Calculated properties

Mo((CH3)3CN)2(N(CH3)2)2 adsorbed on Si-terminated Mo5Si3(110) by rev-vdW-DF2 (remark: this method missed its lab check; some starts fell apart, so it may be short-lived) => adsorption energy E$_{ads}$ (negative = bound) -2.28 eV, E$_{form}$ using solid Mo and CH$_{4}$, NH$_{3}$ and H$_{2}$ gases as references 8.24 eV
SiMe3(NMe2) adsorbed on fluorinated wurtzite ZnO(10-10), with 11.9 F per nm², molecular adsorption, coverage 0.75 nm⁻² by HSE06-D3//r2SCAN+rVV10 (remark: not checked against measurements; the surface is metastable, as it has a lower form; a bond of the surface opens) => adsorption energy (negative if bound) -1.51 eV